NbVC [P3m1], neutral Nb vacancy (site 1 of 3), 36-atom cell, from the pure elements by r2SCAN meta-GGA -> formation energy 4.52 eV
V2RhPt3 [Pmm2], (110) surface, 4.4 Å film by HSE06 hybrid DFT -> near-Fermi-level density of states (DOS, window half-width ≈ 0.2 eV) 0.430 states/eV per atom
CaLaSi2 [Cmcm], (001) face, 9.8 Å film by BLYP -> near-Fermi-level density of states (DOS, window half-width ≈ 0.2 eV) 0.553 states/eV per atom
perovskite rubidium copper trifluoride [I4/mcm] by PBEsol+DMFT -> calculated band gap 5.37 eV